Calculated properties

CH2C(O)O adsorbed on Cu(111) by rev-vdW-DF2 => nearest-neighbour C_ads–Cu_surf distance 2.13 Å, nearest-neighbour O_ads–Cu_surf distance 2.01 Å, d(C–H) in the adsorbate 1.09 Å, adsorbate C–C bond length 1.44 Å, maximum C–O bond distance in the adsorbate 1.33 Å